Calculated properties

surface reaction HCOO_ads → CO2_ads + H_ads on single-crystal Ru(10-11)
functional: RPBE//rev-vdW-DF2
remark: not checked against measurements
reaction energy (each species adsorbed separately): 0.30 eV

3-atom manganese nucleus on the clean monoclinic HfO2(-111) surface, without surface reaction
functional: r2SCAN+rVV10
remark: this method missed its lab check
energy of the heaped or upright form less the flat-lying form: 0.73 eV

bare Cu(100), reaction Hf(NEtMe)4 → Hf(NEtMe)3* + NEtMe* (Hf(NEtMe)4 = tetrakis(ethylmethylamido)hafnium), 1.01 nm² cell
functional: rev-vdW-DF2//r2SCAN+rVV10
remark: r2SCAN+rVV10 missed its lab check on barriers; crowded by its periodic images
activation barrier (from the adsorbed state): 0.53 eV
transition-state energy (relative to the separated reactants): -1.03 eV

intermetallic LaPd2Ga3 (space group P6/mmm), r2SCAN-optimized geometry
functional: HSE06 + Boltzmann transport with a constant mean free path
remark: the same calculation in r2SCAN missed its lab check
apparent carrier density from the size of the mean Hall coefficient at 295 K: 4.50 ×10²² cm⁻³
Hall mobility at 295 K per nm of mean free path: 1.11 cm²/(V s)

SiO2 (space group P3121), alpha-quartz form, [10-10] tensile test, cell otherwise relaxed
functional: DFT-r2SCAN
Young's modulus (at small strain): 76 GPa

SiGe (F-43m) with Al on 3.7% of the Si sites (8.7×10²⁰ cm⁻³), ordered alloy, periodic array of neutral dopants, at the undoped r2SCAN lattice, no spin-orbit coupling
functional: LAK on r2SCAN geometries
remark: not checked against measurements
Fermi level below the valence band edge (undoped host with as many holes in rigid bands): 0.321 eV
density of states at the Fermi level (undoped host with as many holes in rigid bands): 4.4e+21 per eV per cm³

amorphous multicomponent oxide with In, Ga and Zn cations in a mole ratio of 10:1:1, O atom (bonded to 4 In; 3.74 Å from the defect) at interstitial H (charge -1; as a hydroxyl; nearest metals In at 2.6 Å, Ga at 2.6 Å, Ga at 2.8 Å, In at 2.8 Å and In at 3.1 Å)
functional: HSE06 on r2SCAN geometries
remark: such values missed their lab check; a learned potential made the glass; it may ionize in a larger cell; metals trap two of the electrons, and in HSE06 such forms are almost never as stable as charge +1; includes a lasting rearrangement of the glass; the sign means little, as η is near 1
quadrupole coupling C_Q of ¹⁷O: 1.69 MHz

InGaZnO4 quenched into the amorphous state at 3 K ps⁻¹, Zn atom (bonded to 4 O; 3.02 Å from the defect) at interstitial H (charge -1; as H on metal; nearest metals Ga at 1.6 Å, Zn at 2.0 Å, Ga at 2.7 Å, Ga at 2.8 Å and Zn at 3.0 Å)
functional: DFT-r2SCAN
remark: such values missed their lab check; a learned potential made the glass; usually not the lowest form at this charge
quadrupole coupling C_Q of ⁶⁷Zn: -24.7 MHz
field-gradient asymmetry η: 0.80

WSi2 (space group I4/mmm), free-standing 1.14 nm thick (110) film, 5 atomic layers
functional: DFT-r2SCAN
density of states at the Fermi level: 0.376 states/(eV atom)

pristine (100) surface of TiN, reaction acetone → C3H6O* (in which its C bonds to the surface's N), simulation cell cross-section 1.16 nm²
functional: r2SCAN+rVV10
Bader charge of the reacting Ti atom at the transition state: 1.96 e
Bader charge of the reacting N atom at the transition state: -1.64 e
Bader charge of the reacting C atom at the transition state: 0.91 e
Bader charge of the reacting O atom at the transition state: -1.25 e

gaseous CoFCl2, name: dichlorofluorocobalt
functional: ωB97X-D3(BJ)
Co-F distance: 1.722 Å
Co-Cl distance (center to ligand): 2.084 Å
Cl-Co-Cl angle: 119 degrees
Cl-Co-F angle: 121 degrees

bixbyite In2O3 (space group Ia-3), Zn on In's site, charge +1, spin 1, on the In site with 6 O at a mean 2.19 Å, about C2 symmetry, nucleus: In with 6 O at 2.12 to 2.27 Å, 2.27 Å from the atom with the most spin, mean of 2 alike
functional: PBEsol on HSE06 geometries
remark: a lower, rearranged state exists
quadrupole coupling eQVzz/h of ¹¹⁵In: 154 MHz
net spin on the atom (in its Voronoi cell): -0.004 electrons

decomposition of chemisorbed or physisorbed PF3 to surface-bound PF2 and F on Al/Rh-terminated RhAl(110)
functional: harmonic transition-state theory on rev-vdW-DF2
remark: this method missed its lab check on barriers
log10 of the forward rate constant in s⁻¹ (200 °C): 3.8
log10 of the forward rate constant in s⁻¹ (300 °C): 5.5
log10 of the forward rate constant in s⁻¹ (400 °C): 6.7
log10 of the backward rate constant in s⁻¹ (300 °C, per site at unit coverages): 2.9
log10 of the reaction probability per collision from the gas (300 °C): 0.0

bare Mo(110) versus amorphous HfO2 with 6.7 OH per nm², initial uptake of MoO2Cl2 after the inhibitor butylphosphonic acid (100 Pa; a full layer wherever it stays), precursor at 10 Pa
functional: transition-state theory on rev-vdW-DF2//r2SCAN+rVV10 (no better than guessing on published processes)
remark: this method missed its lab check on sticking probabilities; first steps on ideal surfaces, not a film's selectivity; one patch of a glass that a learned potential made; this approach missed its lab check on selectivity; uptake on HfO2 is rough
log10 of the uptake rate on Mo(110) over that on HfO2 (250 °C): -21.6

wurtzite GaN (space group P63mc), B on Ga's site, charge +1, spin 1/2, about C3v symmetry, nucleus: Ga with 4 N at 1.93 to 2.05 Å, 5.2 Å from the atom with the most spin, mean of 3 alike
functional: DFT-HSE06
remark: the isotropic part lacks core polarization
principal ⁶⁹Ga hyperfine value (smallest in size): -5.19 MHz
principal ⁶⁹Ga hyperfine value (middle in size): -8.30 MHz
principal ⁶⁹Ga hyperfine value (largest in size): -8.36 MHz

otherwise H-terminated Si(001)-2×1, band of the Si-H stretch of SiH bonded to Cl and two Si (one mode per cell) at the reacting site before the step Cl* + H* → HCl(g) (with both atoms from the first of two neighbouring top atoms that aren't dimerised (SiH-Cl and GeH-H); each site atom also has an outer H), supercell cross-section 2.4 nm²
functional: DFT-PBEsol
mean length of the stretching bonds: 1.511 Å

*AlH(CH3)I → *AlHI + *CH3 on the Al-terminated (110) facet of Al3Ta
functional: RPBE//rev-vdW-DF2
remark: this method puts whole depositions too far uphill
reaction energy (each species adsorbed separately): 0.57 eV

MoCl5 on clean Ge(100)-p(2×2) with buckled dimers, coverage 0.78 × 10¹⁴ cm⁻², molecular state
functional: r2SCAN+rVV10
shortest bond from adsorbate Cl to surface Ge: 2.35 Å
largest change in Mo-Cl bond length on adsorption: 0.247 Å

the reaction Al(CH3)2* + MoO2Br2* → Al(CH3)2Br* + MoO2Br* on Mo(321)
functional: optB88-vdW//rev-vdW-DF2
remark: this method puts whole depositions too far uphill
reaction energy (each species adsorbed separately): 0.05 eV

Si0.5Ge0.5(100) with Si–OH and Ge–H on every dimer, alternating sides along the dimer row, C atom (in C2H4O2; bonded to 3 H and C) of reacted acetic acid (inserted into a surface Ge-Si bond), areal coverage of 0.82 per square nanometer
functional: PBEsol ΔSCF on r2SCAN+rVV10 geometries
remark: not checked against measurements; one random arrangement of the alloy; other products may be lower
core-level C 1s binding-energy shift (relative to C bonded to 3 H and C in gaseous AcOH): -2.18 eV

gas-phase dissociation SnCpMe3 → SnMe3 + Cp
functional: ωB97M-V//ωB97X-D3(BJ)
remark: not checked against measurements
bond dissociation energy at 0 K: 2.44 eV

Ga dangling bond (two As and one O neighbours) near the interface of Al2O3 on Ga-terminated GaAs(001), 0.8 Å into the GaAs from interface 1, the upper cation-terminated (001) face of GaAs against Al2O3, total charge 0, reaction: Ga• + H2 → Ga-H + H
functional: RPBE + transition-state theory with a kT/h prefactor
remark: one path at one site in one model; the released atom ends up bonded, not free; the H2 is bound to the site; not checked against measurements
log10 of the zero-point-corrected forward rate per second (at 125 °C): 5.8
log10 of the zero-point-corrected forward rate per second (at 400 °C): 9.0
log10 of the zero-point-corrected reverse rate per second (at 125 °C): 6.5
log10 of the zero-point-corrected reverse rate per second (at 400 °C): 9.3

Cl-adsorbed InP(110) (θ = 8.2 Cl/nm², initially adsorbate-free surface), reaction HCl(g) → Cl(surface) + 1/2 H2(g), 1.47 nm^2 surface supercell
functional: HSE06//r2SCAN+rVV10
remark: r2SCAN+rVV10 missed its lab check on metals; a rebuilt layer, which a real surface needn't reach
mean reaction energy (from zero up to this coverage): -0.58 eV

wurtzite AlN containing 8.33 at.% lanthanum relative to total cations, (0001) film, εxx = εyy = -2%, single SQS cell (Al44La4N48)
functional: r2SCAN+rVV10
volume per cation site: 21.60 Å³
c/a ratio: 1.649
mean internal parameter u: 0.3769
mean in-plane stress (positive if tensile): -8.7 GPa